Computed values

Ca<sub>8</sub>As<sub>4</sub>BrClI<sub>2</sub> (P2/m) by HSE → energy of mixing from Ca4As2BrI and Ca4As2ClI in the R-3m structure 1.145 meV/atom